Calculations on cesium strontium chloride (CsSrCl$_3$) (Cm, monoclinic) (-0.75% uniaxial strain along [100]) with GGA-PBEsol (remark: doubtful) yield a shortest Cs nearest-neighbour distance of 3.671 Å and a distance from cesium to the furthest atom in its first coordination sphere of 4.319 Å. Calculations on cubic CsTlCl3 (Fm-3m) (+3% uniaxial strain along [111]) with LDA (remark: doubtful) yield a shortest Cs nearest-neighbour distance of 3.714 Å and a distance from cesium to the furthest atom in its first coordination sphere of 4.062 Å.